{"compound": "reaction CuI(g) + SiH4(g) → Cu(SiH3)(g) + HI(g)", "method": "PW6B95-D3(BJ)//ωB97X-D3(BJ)", "remark": "not checked against measurements; the saddle lies below the separated products", "enthalpy of activation at 298 K (singlet pathway, from separated reactants) [kJ mol⁻¹]": 79.3}
{"compound": "the reaction CH3CO* → CH3C* + O* on Ru(10-11)", "method": "r²SCAN+rVV10//rev-vdW-DF2", "remark": "not checked against measurements", "reaction energy with each species adsorbed separately [eV]": -1.27}
{"compound": "reaction Ru(acac)3(g) + SiH4(g) → RuSi(s) + 3 CH3CHO(g) + 3 C2H4(g) + 3 CO(g) + 1/2 H2(g)", "system": "acac: acetylacetonate", "method": "RPBE//rev-vdW-DF2", "remark": "this method missed its lab check, putting depositions too far uphill", "electronic reaction energy ΔE_r [eV]": 2.36, "free energy change of the reaction at 200 °C, 1 bar of each gas [eV]": -3.98, "free energy change of the reaction at 300 °C, 1 bar of each gas [eV]": -5.20, "free energy change of the reaction at 400 °C, 1 bar of each gas [eV]": -6.41}
{"compound": "the aqueous reaction SiF2(NHSiH3)2 + H2O → SiH3(NH2) + SiF2(OH)(NHSiH3)", "system": "undissociated molecules at 1 mol/L in pure water, no explicit solvent", "method": "ωB97M-V/C-PCM//B3LYP-D4", "remark": "checked against only a few measurements", "reaction free energy at 25 °C [kJ mol⁻¹]": -38.8}